{"compound": "TaW3S4Se4", "space_group": "Cm, monoclinic", "system": "point defect Sb_Se (site 4 of 4), 1 in 8", "method": "vdW-DF-C09", "density of states N(E) averaged over approximately EF ± 0.4 eV [states/eV per atom]": 0.255}
{"compound": "Pt4S2Se3Te3", "space_group": "Pm", "method": "r2SCAN", "density of states N(E) averaged over approximately EF ± 0.4 eV [states/eV per atom]": 0.263}
{"compound": "SrCaPd4In2", "space_group": "P-6m2", "system": "neutral In-on-Ca antisite, 32-atom cell", "method": "r2SCAN+SOC", "density of states N(E) averaged over approximately EF ± 0.4 eV [states/eV per atom]": 0.436}
{"compound": "Ta3AlC2", "space_group": "P63/mmc", "method": "WC", "density of states N(E) averaged over approximately EF ± 0.4 eV [states/eV per atom]": 0.197}
{"compound": "ordered SnS0.75SeTe0.25", "space_group": "Pm, monoclinic", "system": "point defect S_Sn^× (next to 4 S and 2 Se), 24-atom cell", "method": "rVV10", "density of states N(E) averaged over approximately EF ± 0.4 eV [states/eV per atom]": 0.222}
{"compound": "IrIn3", "space_group": "Cmcm, orthorhombic", "method": "r2SCAN+SOC", "density of states N(E) averaged over approximately EF ± 0.4 eV [states/eV per atom]": 0.367}
{"compound": "ordered V6MoSi0.5Ge0.5", "space_group": "Fm-3, cubic", "method": "OFR2", "density of states N(E) averaged over approximately EF ± 0.4 eV [states/eV per atom]": 0.932, "energy relative to the composition-weighted average of V6MoSi and V6MoGe in their Pm-3 forms [meV per atom]": -0.533}
{"compound": "PtSnTa2Se8", "space_group": "P3m1, trigonal", "system": "point defect v_Ta^× (site 1 of 2), 36-atom cell", "method": "r2SCAN+D3(BJ)", "density of states N(E) averaged over approximately EF ± 0.4 eV [states/eV per atom]": 0.335}
{"compound": "ordered Mg0.125Cd0.625Hg0.25Te", "space_group": "Pm, monoclinic", "method": "AM05", "density of states N(E) averaged over approximately EF ± 0.4 eV [states/eV per atom]": 0.393}
{"compound": "NbCrPt6", "space_group": "P4/mmm, tetragonal", "system": "point defect H_i^×, 32-atom cell", "method": "PBEsol", "density of states N(E) averaged over approximately EF ± 0.4 eV [states/eV per atom]": 0.740, "electron spin polarization in an energy window around EF [%]": 54.77, "net magnetic moment of the simulation cell (spin only) [μB]": 14.68, "highest spin magnetic moment among all atomic sites [μB]": 3.231}
{"compound": "Sc3AsTe3", "space_group": "P21/m, monoclinic", "system": "point defect Se_As, 1 in 4", "method": "HISS", "density of states N(E) averaged over approximately EF ± 0.4 eV [states/eV per atom]": 0.141}
{"compound": "SiC", "space_group": "Cm, monoclinic", "system": "point defect B_C (site 3 of 7), 14.3% B", "method": "r2SCAN+D4", "density of states N(E) averaged over approximately EF ± 0.4 eV [states/eV per atom]": 0.125}
{"compound": "NiAs-type ScTe", "method": "TPSS", "density of states N(E) averaged over approximately EF ± 0.4 eV [states/eV per atom]": 0.801}
{"compound": "TiPt5P", "space_group": "P4/mmm, tetragonal", "method": "HSE06", "density of states N(E) averaged over approximately EF ± 0.4 eV [states/eV per atom]": 0.389}
{"compound": "Ti4GeC2P", "space_group": "P-6m2, hexagonal", "system": "point defect C_i^×, 32-atom cell", "method": "vdW-DF3-opt2", "density of states N(E) averaged over approximately EF ± 0.4 eV [states/eV per atom]": 0.369}
{"compound": "Ti3Al", "space_group": "I4/mmm, tetragonal", "system": "point defect Zn_Al, 1 in 9", "method": "r2SCAN+SOC", "density of states N(E) averaged over approximately EF ± 0.4 eV [states/eV per atom]": 0.992}